First-principles data

## MoNbCrO₆ (C2/c, #15)
r2SCAN+U results
stiffness coefficient c46: -17.6 GPa

## ZnGd₃O (Pm3̄m, #221)
r²SCAN results
stiffness coefficient c11: 156 GPa
stiffness coefficient c12: 41.5 GPa
stiffness coefficient c44: 42.7 GPa

## C10H9Cl2HgN3 (P-1)
r2SCAN+rVV10 results
stiffness coefficient c11: 14.0 GPa
stiffness coefficient c12: 13.0 GPa
stiffness coefficient c13: 13.4 GPa
stiffness coefficient c22: 36.3 GPa
stiffness coefficient c23: 9.7 GPa
stiffness coefficient c33: 19.9 GPa

## Pd₈Ca₂As (Amm2, #38)
r²SCAN results
stiffness coefficient c11: 191 GPa
stiffness coefficient c12: 73.6 GPa
stiffness coefficient c13: 97.5 GPa
stiffness coefficient c22: 153 GPa
stiffness coefficient c23: 99.0 GPa
stiffness coefficient c33: 171 GPa

## Al₅NiZr (P4/mmm, #123)
r²SCAN results
stiffness coefficient c11: 239 GPa
stiffness coefficient c12: 38.9 GPa
stiffness coefficient c13: 68.0 GPa
stiffness coefficient c33: 228 GPa
stiffness coefficient c44: 60.6 GPa
stiffness coefficient c66: 77.2 GPa

## V₅La₄Si₄O₂₂ (P1̄, #2)
r2SCAN+U results
stiffness coefficient c44: 85.6 GPa
stiffness coefficient c55: 53.7 GPa
stiffness coefficient c66: 97.8 GPa
stiffness coefficient c14: 1.7 GPa
stiffness coefficient c15: 1.0 GPa
stiffness coefficient c16: 4.7 GPa

## La2ScZrAs4 (P2/m)
r²SCAN results
stiffness coefficient c46: 21.6 GPa

## PaLi₂Cs₂Te₄ (C2/m, #12)
r2SCAN+rVV10 results
stiffness coefficient c44: 12.0 GPa
stiffness coefficient c55: 14.7 GPa
stiffness coefficient c66: 18.2 GPa
stiffness coefficient c15: 0.2 GPa
stiffness coefficient c25: 0.1 GPa
stiffness coefficient c35: 2.7 GPa

## Sn₂Rh₂Ba₂N (C2/m, #12)
r²SCAN results
stiffness coefficient c46: 4.5 GPa

## ZrCrSr₂O₆ (I4/m, #87)
r2SCAN+U results
stiffness coefficient c16: 10.1 GPa

## Ba2Ag4Au3In (P-4m2)
r²SCAN results
stiffness coefficient c11: 69.4 GPa
stiffness coefficient c12: 43.6 GPa
stiffness coefficient c13: 58.5 GPa
stiffness coefficient c33: 88.0 GPa
stiffness coefficient c44: 13.4 GPa
stiffness coefficient c66: 13.3 GPa

## C₁₆H₁₆N₆O₈ (C2, #5)
r2SCAN+rVV10 results
stiffness coefficient c44: 9.5 GPa
stiffness coefficient c55: 5.7 GPa
stiffness coefficient c66: 1.5 GPa
stiffness coefficient c15: 2.9 GPa
stiffness coefficient c25: 3.2 GPa
stiffness coefficient c35: -1.7 GPa

## ferric arsenate (Imma, #74)
r2SCAN+U results
stiffness coefficient c11: 155 GPa
stiffness coefficient c12: 45.6 GPa
stiffness coefficient c13: 43.6 GPa
stiffness coefficient c22: 200 GPa
stiffness coefficient c23: 61.7 GPa
stiffness coefficient c33: 207 GPa

## BeZnS₂ (P3m1, #156)
r²SCAN results
stiffness coefficient c11: 145 GPa
stiffness coefficient c12: 56.2 GPa
stiffness coefficient c13: 43.6 GPa
stiffness coefficient c33: 195 GPa
stiffness coefficient c44: 39.8 GPa
stiffness coefficient c14: 3.1 GPa

## α-Ga4GeO8 (C2/m)
r²SCAN results
stiffness coefficient c44: 77.5 GPa
stiffness coefficient c55: 70.1 GPa
stiffness coefficient c66: 98.7 GPa
stiffness coefficient c15: -27.3 GPa
stiffness coefficient c25: -12.8 GPa
stiffness coefficient c35: -16.0 GPa

## ZnPd₆As (P4/mmm, #123)
r²SCAN results
stiffness coefficient c11: 199 GPa
stiffness coefficient c12: 163 GPa
stiffness coefficient c13: 153 GPa
stiffness coefficient c33: 203 GPa
stiffness coefficient c44: 61.0 GPa
stiffness coefficient c66: 66.0 GPa